Calculated properties

[r2SCAN with HSE06 band edges] Tc3Ta deposited on a-SiO2 (remark: a learned potential made the glass; doubtful): φ_Bp = 5.11 eV
[r2SCAN with hybrid band edges] GaN with an a-LaNbO4 overlayer (remark: a learned potential made the glass): valence band discontinuity (barrier for holes) = 0.869 eV
[r2SCAN+rVV10 with HSE06 band edges] hexagonal Zr(10-11) on a cubic PbSe(100) substrate (remark: this method failed a lab check: a barrier's change between two metals on one substrate): φ_Bp = 0.124 eV
[r2SCAN with HSE06 band edges] Mg3Hf deposited on a-HfO2 (remark: a learned potential made the glass; doubtful): φ_Bp = 4.56 eV
[r2SCAN with HSE06 band edges] CrRh on amorphous ZrO2 (remark: a learned potential made the glass; doubtful): φ_Bp = 3.61 eV
[r2SCAN with hybrid band edges] amorphous Al0.9Zn0.1O1.45 on GaN (remark: a learned potential made the glass): valence band discontinuity (barrier for holes) = 1.41 eV
[r2SCAN with HSE06 band edges] Au3Ir deposited on a-HfSiO4 (remark: a learned potential made the glass; doubtful): φ_Bp = 3.64 eV
[r2SCAN+rVV10 with HSE06 band edges] fcc Au(110) on an orthorhombic PbBi2S4(001) substrate (remark: this method failed a lab check: a barrier's change between two metals on one substrate): φ_Bp = 0.983 eV
[r2SCAN with hybrid band edges] amorphous Sn0.8Si0.2O2 on 4H-SiC (remark: a learned potential made the glass): valence band discontinuity (barrier for holes) = 2.25 eV
[r2SCAN with HSE06 band edges] ReZr deposited on a-Al2O3 (remark: a learned potential made the glass; doubtful): φ_Bp = 4.71 eV
[r2SCAN with HSE06 band edges] La deposited on a-ZrO2 (remark: a learned potential made the glass; doubtful): φ_Bp = 4.34 eV
[r2SCAN with hybrid band edges] amorphous Ca2La2O5 on 4H-SiC (remark: a learned potential made the glass): valence band discontinuity (barrier for holes) = 2.06 eV
[r2SCAN with hybrid band edges] GaN with an a-Lu0.9Ti0.1O1.55 overlayer (remark: a learned potential made the glass): valence band discontinuity (barrier for holes) = 1.10 eV
[r2SCAN+rVV10 with HSE06 band edges] P-6m2 WN(10-12) on I4mm Pb2ZrTiO6(110) [perovskite (100)] (remark: this method failed a lab check: a barrier's change between two metals on one substrate): φ_Bp = 2.86 eV
[r2SCAN with hybrid band edges] amorphous Sc2O3 on GaN (remark: a learned potential made the glass): valence band discontinuity (barrier for holes) = 1.07 eV [observed: the interface of GaN with Sc2O3: valence band offset = 0.4 eV (GaN's edge is the higher, plasma-enhanced MBE film, XPS)]
[r2SCAN with HSE06 band edges] In3Y deposited on a-SiO2 (remark: a learned potential made the glass; doubtful): φ_Bp = 5.39 eV
[r2SCAN+rVV10 with HSE06 band edges] bcc K(111) on a rhombohedral Bi2Se3(0001) substrate (remark: this method failed a lab check: a barrier's change between two metals on one substrate): φ_Bp = 1.48 eV
[r2SCAN with HSE06 band edges] Pt3Cr on amorphous HfSiO4 (remark: a learned potential made the glass; doubtful): φ_Bp = 3.62 eV
[r2SCAN+rVV10 with HSE06 band edges] P63/mmc Nb2AlC(0001) on R-3m Ge4As2Te7(0001) (remark: this method failed a lab check: a barrier's change between two metals on one substrate): φ_Bp = 0.00659 eV
[r2SCAN with HSE06 band edges] AuZr on amorphous Al2O3 (remark: a learned potential made the glass; doubtful): φ_Bp = 4.54 eV
[r2SCAN with HSE06 band edges] MnPt deposited on a-ZrO2 (remark: a learned potential made the glass; doubtful): φ_Bp = 3.33 eV
[r2SCAN+rVV10 with HSE06 band edges] Im-3m Nb(110) on I4/mmm Bi2O2Te(101) (remark: this method failed a lab check: a barrier's change between two metals on one substrate): φ_Bp = 0.894 eV
[r2SCAN with HSE06 band edges] Nb3Lu on amorphous ZrO2 (remark: a learned potential made the glass; doubtful): φ_Bp = 4.29 eV
[r2SCAN with hybrid band edges] 4H-SiC with an a-Sc0.8Mg0.2O1.4 overlayer (remark: a learned potential made the glass): valence band discontinuity (barrier for holes) = 2.19 eV
[r2SCAN with HSE06 band edges] Bi3Pt deposited on a-HfO2 (remark: a learned potential made the glass; doubtful): φ_Bp = 3.41 eV
[r2SCAN with HSE06 band edges] TaTi on amorphous Al2O3 (remark: a learned potential made the glass; doubtful): φ_Bp = 4.63 eV
[r2SCAN with HSE06 band edges] ReTi on amorphous Al2O3 (remark: a learned potential made the glass; doubtful): φ_Bp = 4.47 eV
[r2SCAN+rVV10 with HSE06 band edges] TiSi2(010) (Cmcm) on a cubic CsPbCl3(100) substrate (remark: this method failed a lab check: a barrier's change between two metals on one substrate): φ_Bp = 1.02 eV
[r2SCAN with HSE06 band edges] BeTa deposited on a-HfO2 (remark: a learned potential made the glass; doubtful): φ_Bp = 4.19 eV
[r2SCAN with HSE06 band edges] Pb3Ti deposited on a-ZrO2 (remark: a learned potential made the glass; doubtful): φ_Bp = 4.07 eV
[r2SCAN with hybrid band edges] 4H-SiC with an a-La0.7P0.3O1.8 overlayer (remark: a learned potential made the glass): valence band discontinuity (barrier for holes) = 1.59 eV
[r2SCAN with HSE06 band edges] Ti3Sn deposited on a-HfO2 (remark: a learned potential made the glass; doubtful): φ_Bp = 4.27 eV